1. Al2 In3 Ti3, (10$\bar{1}$0)-oriented film, ~13 Å thick, indexed on the ordered crystal's axes: hybrid DFT (HSE06) density of states N(E) averaged over approximately E$_F$ ± 0.2 eV 0.400 states/eV per atom
2. Mo3Ru2Ni (P-6m2): DFT (r2SCAN) density of states N(E) averaged over approximately E$_F$ ± 0.2 eV 0.812 states/eV per atom
3. (1 1 0)-oriented Al1 Cu1 Nb1 Ni1 surface (F$\bar{4}$3m), thickness t = 10.6 Å: optB86b-vdW density of states N(E) averaged over approximately E$_F$ ± 0.2 eV 0.526 states/eV per atom
4. Tl3 Yb1, (111)-oriented film, thickness ≈ 8 Å, Pb substituted for the outermost Tl: DFT-PBEsol (remark: doubtful) density of states N(E) averaged over approximately E$_F$ ± 0.2 eV 0.222 states/eV per atom
5. Fe2 Ga1 Ti3 (P4/mmm): optB88-vdW density of states N(E) averaged over approximately E$_F$ ± 0.2 eV 0.684 states/eV per atom
6. (11$\bar{2}$0)-oriented Ag6 Al1 surface (R$\bar{3}$), thickness t = 7.6 Å: DFT-PBEsol density of states N(E) averaged over approximately E$_F$ ± 0.2 eV 0.381 states/eV per atom
7. (1 0 0)-oriented Fe1 Pt1 Rh2 surface (I$\bar{4}$m2), thickness t = 7.6 Å: DFT (LDA) density of states N(E) averaged over approximately E$_F$ ± 0.2 eV 1.429 states/eV per atom, spin polarization ratio near the Fermi energy -4.92 %, largest atomic spin magnetic moment 3.034 Bohr magnetons
8. (0 1 0)-oriented Se4 Ti3 surface (C2/m), thickness t = 6.9 Å: DFT-PBEsol density of states N(E) averaged over approximately E$_F$ ± 0.2 eV 0.804 states/eV per atom
9. Fe2 Ni1 Pt3 (P4/mmm): DFT (r2SCAN) density of states N(E) averaged over approximately E$_F$ ± 0.2 eV 0.871 states/eV per atom, spin polarization ratio near the Fermi energy -64.97 %, largest atomic spin magnetic moment 3.284 Bohr magnetons
10. SnGe2 (I-4m2): hybrid DFT (HSE06) density of states N(E) averaged over approximately E$_F$ ± 0.2 eV 0.008 states/eV per atom
11. Ga1 Mg1 Ru1, (100)-oriented film, around 10 Å in thickness, indices relative to the ordered structure's axes, outermost Ga exchanged for Al: hybrid DFT (HSE06) density of states N(E) averaged over approximately E$_F$ ± 0.2 eV 0.305 states/eV per atom
12. (0 1 0)-oriented Au1 Sb1 Se3 Sr1 surface (P2$_1$/m), thickness t = 4.0 Å: DFT-PBEsol (remark: doubtful) density of states N(E) averaged over approximately E$_F$ ± 0.2 eV 0.196 states/eV per atom
13. (1 1 0)-oriented In1 Ni2 Zr2 surface (Cmmm), thickness t = 11.3 Å: BEEF-vdW density of states N(E) averaged over approximately E$_F$ ± 0.2 eV 0.871 states/eV per atom
14. (10$\bar{1}$0)-oriented Pd2 Pt1 Sn3 Y3 surface (P$\bar{6}$2m), thickness t = 12.9 Å: hybrid DFT (HSE06) density of states N(E) averaged over approximately E$_F$ ± 0.2 eV 0.451 states/eV per atom
15. (1 1 0)-oriented Au1 La1 Y1 Zn1 surface (P4mm), thickness t = 7.7 Å: DFT-PBEsol (remark: doubtful) density of states N(E) averaged over approximately E$_F$ ± 0.2 eV 0.919 states/eV per atom
16. (1 1 1)-oriented Ga1 Rh3 surface (Pm$\bar{3}$m), thickness t = 8.8 Å: DFT (r2SCAN) density of states N(E) averaged over approximately E$_F$ ± 0.2 eV 1.137 states/eV per atom